Computed values

| Compound | Space group | Case | Theory | Remark | Result |
|---|---|---|---|---|---|
| diamond-cubic Ge | Fd-3m, cubic | Na at an interstitial site (Na_i) | a hydrogen-like model (on r2SCAN's band mass) | a hydrogen-like estimate | defect's donor level, below the conduction-band bottom 0.01 eV; defect's deepest level, from the nearer band edge 0.01 eV |
| ordered MgSe0.75S0.25 | R3m, rhombohedral | C at an interstitial site (C_i) | r2SCAN+rVV10, against HSE06's band edges | - | defect's donor level, below the conduction-band bottom 2.43 eV; defect's acceptor level, above the valence-band top 3.06 eV; defect's deepest level, from the nearer band edge 1.26 eV |